Calculated properties

Q: What does r2SCAN+rVV10 with HSE06 band edges give for R-3m Ba3V2O8(01-12) on P63/m PrBr3(10-10) (remark: 4f levels left out)?
A: The valence band offset Ev(Ba3V2O8) − Ev(PrBr3) is -0.89 eV and the conduction band offset Ec(Ba3V2O8) − Ec(PrBr3) is 0.14 eV.

Q: What does r2SCAN+rVV10 give for Pm-3m ScPd3(111) on Cmcm BaPdS2(110)?
A: The minimum distance across the interface d_min is 2.30 Å and the interface dipole potential is 1.66 eV.